Calculated properties

With r2SCAN+D3(BJ), we obtain for C10H6Cl2N2S2 in P-1, no. 2 (at a pressure of 2 GPa) a computed electronic band gap of 2.36 eV.
With PBEsol, we obtain for HfPd2In in P4/mmm, no. 123 (-0.8% (001) biaxial strain) a volume of 17.6 Å^3/atom.